Calculated properties

Within r²SCAN, KLaZrSnO6 (I-4) (remark: doubtful: the cell and its end members may not have kept one structure) is found to have an energy of mixing from KLaSn2O6 and KLaZr2O6 in the I-42m structure of -13.75 meV/atom.